DFT results

C-type Sc2O3, H interstitial (H_i), in the growth that favours it most | r²SCAN with HSE06 band edges | formation energy (EF = Eg/2) 0.99 eV
GeTa2O6 [Cc, No. 9], Cl dopant on an O site (ClO), site 4a at 0.42 0.42 0.08, in the growth that favours it most | r²SCAN with HSE06 band edges | formation energy (EF = Eg/2) 1.64 eV